cubic IrRhZnGa (space group #216), +3% biaxial strain in the (110) plane | GGA-PBEsol | lowest optical-branch frequency at the BZ center (negative for an imaginary mode): 138.2 cm-1
4Hb-TaS2, -0.75% biaxial strain in the (11-20) plane | r2SCAN+D3(BJ) | lowest optical-branch frequency at the BZ center (negative for an imaginary mode): 20.72 cm-1
monoclinic Ac4N2O3 (space group #12) | GGA-PBEsol | ΔE_f: -2.3 eV atom⁻¹
BaZnSi (space group P63/mmc) | r2SCAN+D4 | ΔE_f: -0.5 eV atom⁻¹
InGa2PBi2 (space group I-4m2) | GGA-PBEsol | stiffness matrix element C33: 68.92 GPa | stiffness matrix element C44: 23.66 GPa | Poisson's ratio from the Hill-averaged bulk and shear moduli: 0.323 | aggregate compressional wave velocity V_P: 3.322 km/s | polycrystalline shear wave velocity: 1.700 km/s | Debye temperature (elastic): 183.9 K
monoclinic PtSeS (space group #10) | HSE06+D3(BJ) | theoretical electronic band gap: 0.6 eV
Mo2Ge (space group P-3m1) | HSE03 | theoretical electronic band gap: 0.0 eV
orthorhombic BaAgZn2Ga (space group #44) | GGA-PBEsol | ΔE_f: -0.2 eV atom⁻¹
tetragonal VHfTaO6 (space group #102) | PET-OMat-S (machine-learned potential) | volume: 12 Å³/atom
rhombohedral CaSiF6 (space group #148) | GGA-PBEsol | K_0: 10 GPa
tetragonal YRu2GeSi (space group #107) | r²SCAN | volume: 17 Å³/atom
beta-Al2TiO5, +1.5% biaxial strain in the (100) plane | r²SCAN | theoretical direct band gap: 3.717 eV
MgZn3O4 (space group Cmmm) | rigid-ion Morse (force field) | volume: 9 Å³/atom
monoclinic Li2MgTiSe4 (space group #10) | HSE | theoretical electronic band gap: 0.7 eV
MgHgZn2Te4 (space group P3m1), -3% biaxial strain in the (0001) plane, other dimensions held | PBE0 (remark: without LO-TO splitting) | maximum zone-center phonon frequency (no LO-TO splitting): 298 cm-1
rhombohedral Mg4Rh3Ir (space group #166) | PET-OMat-S (machine-learned potential) | volume: 15 Å³/atom